r2SCAN+U+rVV10 shifted to the HSE06 gap run on Tl2FeCl3F (space group Immm) finished: calculated onset above band gap = 0.72 eV, onset of direct absorption at 10 per μm = 4.46 eV, direct absorption at 589 nm = 0.00 per μm, efficiency of an ideal solar cell 0.5 μm thick by direct absorption = 1.1 %
r2SCAN shifted to the HSE06 gap with spin–orbit coupling run on KTl (space group Cmce) finished: calculated onset above band gap = 0.18 eV, onset of direct absorption at 10 per μm = 0.78 eV, direct absorption at 589 nm = 61 per μm, efficiency of an ideal solar cell 0.5 μm thick by direct absorption = 4.2 %
r2SCAN shifted to the HSE06 gap run on In2Nb3F9 (space group C2/m) finished: calculated onset above band gap = 0.02 eV, onset of direct absorption at 10 per μm = 2.09 eV, direct absorption at 589 nm = 25 per μm, efficiency of an ideal solar cell 0.5 μm thick by direct absorption = 12.3 %
r2SCAN shifted to the HSE06 gap run on Na2BaHgF8 (space group P2/m) finished: calculated onset above band gap = 0.05 eV, onset of direct absorption at 10 per μm = 1.94 eV, direct absorption at 589 nm = 18 per μm, efficiency of an ideal solar cell 0.5 μm thick by direct absorption = 31.1 %
r2SCAN shifted to the HSE06 gap run on Li3CrU2S6 (space group P-1) finished: calculated onset above band gap = 0.20 eV, onset of direct absorption at 10 per μm = 0.94 eV, direct absorption at 589 nm = 15 per μm, efficiency of an ideal solar cell 0.5 μm thick by direct absorption = 20.6 %
r2SCAN shifted to the HSE06 gap run on AgGe2AsS6 (space group C2/c) finished: calculated onset above band gap = 0.31 eV, onset of direct absorption at 10 per μm = 2.60 eV, direct absorption at 589 nm = 0.00 per μm, efficiency of an ideal solar cell 0.5 μm thick by direct absorption = 14.3 %
r2SCAN+rVV10 shifted to the HSE06 gap run on ordered PbSe0.25S0.75 (space group Cmmm) finished: calculated onset above band gap = 0.23 eV, onset of direct absorption at 10 per μm = 1.93 eV, direct absorption at 589 nm = 14 per μm, efficiency of an ideal solar cell 0.5 μm thick by direct absorption = 19.7 %
r2SCAN shifted to the HSE06 gap run on Sm2US5 (space group Pnma) (remark: 4f levels left out) finished: calculated onset above band gap = 0.14 eV, onset of direct absorption at 10 per μm = 2.61 eV, direct absorption at 589 nm = 1.9 per μm, efficiency of an ideal solar cell 0.5 μm thick by direct absorption = 26.8 %
r2SCAN+rVV10 shifted to the HSE06 gap run on Rb2CuICl3 (space group Aea2) finished: calculated onset above band gap = 0.13 eV, onset of direct absorption at 10 per μm = 2.76 eV, direct absorption at 589 nm = 0.00 per μm, efficiency of an ideal solar cell 0.5 μm thick by direct absorption = 12.0 %
r2SCAN shifted to the HSE06 gap run on Gd2OSe2 (space group Pnma) finished: calculated onset above band gap = 0.34 eV, onset of direct absorption at 10 per μm = 3.20 eV, direct absorption at 589 nm = 0.00 per μm, efficiency of an ideal solar cell 0.5 μm thick by direct absorption = 6.4 %
r2SCAN+rVV10 shifted to the HSE06 gap run on LiAg5Br2Cl4 (space group Amm2) finished: calculated onset above band gap = 0.50 eV, onset of direct absorption at 10 per μm = 4.68 eV, direct absorption at 589 nm = 0.00 per μm, efficiency of an ideal solar cell 0.5 μm thick by direct absorption = 4.2 %
r2SCAN+rVV10 shifted to the HSE06 gap run on ZnInAlTeSe3 (space group P1) finished: calculated onset above band gap = 0.14 eV, onset of direct absorption at 10 per μm = 2.93 eV, direct absorption at 589 nm = 0.00 per μm, efficiency of an ideal solar cell 0.5 μm thick by direct absorption = 15.8 %
r2SCAN shifted to the HSE06 gap run on LiMg2ScSe4 (space group P2/m) finished: calculated onset above band gap = 0.29 eV, onset of direct absorption at 10 per μm = 3.27 eV, direct absorption at 589 nm = 0.64 per μm, efficiency of an ideal solar cell 0.5 μm thick by direct absorption = 15.4 %
r2SCAN+U shifted to the HSE06 gap run on Na2PbUBr8 (space group P2/m) finished: calculated onset above band gap = 0.67 eV, onset of direct absorption at 10 per μm = 3.67 eV, direct absorption at 589 nm = 0.00 per μm, efficiency of an ideal solar cell 0.5 μm thick by direct absorption = 6.5 %
r2SCAN+rVV10 shifted to the HSE06 gap run on BaAg2SnSeS3 (space group P1) finished: calculated onset above band gap = 1.32 eV, onset of direct absorption at 10 per μm = 3.01 eV, direct absorption at 589 nm = 0.24 per μm, efficiency of an ideal solar cell 0.5 μm thick by direct absorption = 7.3 %
r2SCAN+U shifted to the HSE06 gap run on barium chromate(V) (Ba3Cr2O8) (space group Cc) finished: calculated onset above band gap = 0.01 eV, onset of direct absorption at 10 per μm = 2.48 eV, direct absorption at 589 nm = 0.00 per μm, efficiency of an ideal solar cell 0.5 μm thick by direct absorption = 10.9 %
r2SCAN+rVV10 shifted to the HSE06 gap run on Ba3As2S8 (space group P21/c) finished: calculated onset above band gap = 0.42 eV, onset of direct absorption at 10 per μm = 3.56 eV, direct absorption at 589 nm = 0.00 per μm, efficiency of an ideal solar cell 0.5 μm thick by direct absorption = 4.7 %
r2SCAN+U shifted to the HSE06 gap run on Fe4OF7 (space group Cm) finished: calculated onset above band gap = 0.41 eV, onset of direct absorption at 10 per μm = 3.29 eV, direct absorption at 589 nm = 0.00 per μm, efficiency of an ideal solar cell 0.5 μm thick by direct absorption = 6.6 %
r2SCAN shifted to the HSE06 gap with spin–orbit coupling run on CaBiCuSe3 (space group P21/m) finished: calculated onset above band gap = 0.39 eV, onset of direct absorption at 10 per μm = 2.03 eV, direct absorption at 589 nm = 13 per μm, efficiency of an ideal solar cell 0.5 μm thick by direct absorption = 23.5 %
r2SCAN+rVV10 shifted to the HSE06 gap run on USn2Se4 (space group Pbam) finished: calculated onset above band gap = 0.20 eV, onset of direct absorption at 10 per μm = 2.57 eV, direct absorption at 589 nm = 2.9 per μm, efficiency of an ideal solar cell 0.5 μm thick by direct absorption = 23.7 %
r2SCAN+rVV10 shifted to the HSE06 gap run on Tl3NpSb2Te6 (space group C2/m) finished: calculated onset above band gap = 0.39 eV, onset of direct absorption at 10 per μm = 1.65 eV, direct absorption at 589 nm = 53 per μm, efficiency of an ideal solar cell 0.5 μm thick by direct absorption = 20.5 %
r2SCAN+U shifted to the HSE06 gap run on Fe2P5O15 (space group Pc) finished: calculated onset above band gap = 2.18 eV, onset of direct absorption at 10 per μm = 4.14 eV, direct absorption at 589 nm = 0.00 per μm, efficiency of an ideal solar cell 0.5 μm thick by direct absorption = 0.6 %
r2SCAN shifted to the HSE06 gap run on Ra2BiAmO6 (space group C2/m) finished: calculated onset above band gap = 0.10 eV, onset of direct absorption at 10 per μm = 1.66 eV, direct absorption at 589 nm = 42 per μm, efficiency of an ideal solar cell 0.5 μm thick by direct absorption = 29.2 %
r2SCAN shifted to the HSE06 gap run on Ca3Ac2PuN6 (space group C2/m) finished: calculated onset above band gap = 0.10 eV, onset of direct absorption at 10 per μm = 1.85 eV, direct absorption at 589 nm = 5.8 per μm, efficiency of an ideal solar cell 0.5 μm thick by direct absorption = 24.6 %
r2SCAN+rVV10 shifted to the HSE06 gap run on Rb2PdBr4Cl2 (space group I4/mmm) finished: calculated onset above band gap = 0.82 eV, onset of direct absorption at 10 per μm = 2.37 eV, direct absorption at 589 nm = 3.0 per μm, efficiency of an ideal solar cell 0.5 μm thick by direct absorption = 11.5 %
r2SCAN+rVV10 shifted to the HSE06 gap run on Ba4P3 (space group Pbam) finished: calculated onset above band gap = 0.46 eV, onset of direct absorption at 10 per μm = 2.32 eV, direct absorption at 589 nm = 3.4 per μm, efficiency of an ideal solar cell 0.5 μm thick by direct absorption = 19.3 %
r2SCAN+rVV10 shifted to the HSE06 gap run on K3AcNp2Te6 (space group C2/m) finished: calculated onset above band gap = 0.54 eV, onset of direct absorption at 10 per μm = 2.42 eV, direct absorption at 589 nm = 0.70 per μm, efficiency of an ideal solar cell 0.5 μm thick by direct absorption = 14.1 %
r2SCAN+rVV10 shifted to the HSE06 gap run on ordered BaTe0.75Se0.25 (space group Pmmm) finished: calculated onset above band gap = 0.34 eV, onset of direct absorption at 10 per μm = 2.90 eV, direct absorption at 589 nm = 0.00 per μm, efficiency of an ideal solar cell 0.5 μm thick by direct absorption = 8.3 %
r2SCAN+rVV10 shifted to the HSE06 gap run on CdMnIn4Se8 (space group P-4) finished: calculated onset above band gap = 0.05 eV, onset of direct absorption at 10 per μm = 2.92 eV, direct absorption at 589 nm = 2.6 per μm, efficiency of an ideal solar cell 0.5 μm thick by direct absorption = 21.8 %
r2SCAN+rVV10 shifted to the HSE06 gap run on Cs2TlSn2Br7 (space group I4/mmm) finished: calculated onset above band gap = 0.00 eV, onset of direct absorption at 10 per μm = 2.07 eV, direct absorption at 589 nm = 11 per μm, efficiency of an ideal solar cell 0.5 μm thick by direct absorption = 32.7 %
r2SCAN+U shifted to the HSE06 gap run on NaLiWCl6 (space group P-31c) finished: calculated onset above band gap = 0.13 eV, onset of direct absorption at 10 per μm = 3.13 eV, direct absorption at 589 nm = 0.00 per μm, efficiency of an ideal solar cell 0.5 μm thick by direct absorption = 12.2 %
r2SCAN+rVV10 shifted to the HSE06 gap run on Na3Nd2AcTe6 (space group C2/m) (remark: 4f levels left out) finished: calculated onset above band gap = 0.80 eV, onset of direct absorption at 10 per μm = 2.81 eV, direct absorption at 589 nm = 0.00 per μm, efficiency of an ideal solar cell 0.5 μm thick by direct absorption = 6.6 %